First-principles data

Calculations on Ge0.05Si0.13As0.27Te0.286Se0.264 glass with r2SCAN+D3 (remark: a learned potential made the glass) yield a formation energy of -0.0606 eV per atom. Calculations on amorphous Al66Y23Si11 oxide with DFT (r2SCAN) (remark: a learned potential made the glass) yield a formation energy of -3.269 eV per atom. Calculations on amorphous La65Al22Si13 oxide with DFT (r2SCAN) (remark: a learned potential made the glass) yield a formation energy of -3.478 eV per atom. With DFT (r2SCAN), we obtain for Si0.68Y0.18Al0.14O1.84 glass (remark: a learned potential made the glass) a formation energy of -3.091 eV per atom. Calculations on Ge0.37Si0.07Sb0.1Se0.46 glass with r2SCAN+D3 (remark: a learned potential made the glass) yield a formation energy of -0.119 eV per atom. Calculations on amorphous Sr50Al28Si22 oxide with DFT (r2SCAN) (remark: a learned potential made the glass) yield a formation energy of -3.179 eV per atom. With r2SCAN+D3, we obtain for Ge0.08As0.19Te0.219Se0.511 glass (remark: a learned potential made the glass) a formation energy of -0.0199 eV per atom. Calculations on Ge0.18Si0.11As0.06Te0.533Se0.117 glass with r2SCAN+D3 (remark: a learned potential made the glass) yield a formation energy of -0.00991 eV per atom. Calculations on Ge0.38Te0.341Se0.279 glass with r2SCAN+D3 (remark: a learned potential made the glass) yield a formation energy of -0.0488 eV per atom. Calculations on SiScOxNy glass (Si:Sc = 80:20, O:N = 89:11) with DFT (r2SCAN) (remark: a learned potential made the glass) yield a formation energy of -2.794 eV per atom. With DFT (r2SCAN), we obtain for amorphous Si61Ta39 oxide (remark: a learned potential made the glass) a formation energy of -2.908 eV per atom. Calculations on Ge0.15Sb0.07Se0.164S0.616 glass with r2SCAN+D3 (remark: a learned potential made the glass) yield a formation energy of -0.119 eV per atom. Calculations on Si0.52Al0.3Y0.18O1.76 glass with DFT (r2SCAN) (remark: a learned potential made the glass) yield a formation energy of -3.111 eV per atom. With r2SCAN+rVV10, we obtain for Sb0.21Se0.79 glass (remark: a learned potential made the glass) a formation energy of -0.0344 eV per atom. Calculations on Ge0.18Si0.14Te0.558Se0.122 glass with r2SCAN+D3 (remark: a learned potential made the glass) yield a formation energy of -0.0291 eV per atom. With r2SCAN+D3, we obtain for Ge0.28As0.27S0.45 glass (remark: a learned potential made the glass) a formation energy of -0.125 eV per atom. With r2SCAN+D3, we obtain for Ga0.06As0.24Te0.7 glass (remark: a learned potential made the glass) a formation energy of 0.0487 eV per atom. Calculations on Al0.5Mg0.26Si0.24O1.49 glass with DFT (r2SCAN) (remark: a learned potential made the glass) yield a formation energy of -3.018 eV per atom. Calculations on amorphous Ge31As19Te50 with r2SCAN+D3 (remark: a learned potential made the glass) yield a formation energy of 0.0639 eV per atom. Calculations on As0.39Sb0.2Te0.164Se0.246 glass with r2SCAN+D3 (remark: a learned potential made the glass) yield a formation energy of 0.00903 eV per atom. With r2SCAN+D3, we obtain for amorphous Sb25Ge14Se48.2Te12.8 (remark: a learned potential made the glass) a formation energy of -0.147 eV per atom. Calculations on Ge0.05Si0.2Te0.412Se0.338 glass with r2SCAN+D3 (remark: a learned potential made the glass) yield a formation energy of -0.144 eV per atom. With DFT (r2SCAN), we obtain for Al0.5Si0.25Ta0.25O1.875 glass (remark: a learned potential made the glass) a formation energy of -3.012 eV per atom. Calculations on Ge0.115As0.24Se0.645 glass with r2SCAN+D3 (remark: a learned potential made the glass) yield a formation energy of -0.0793 eV per atom.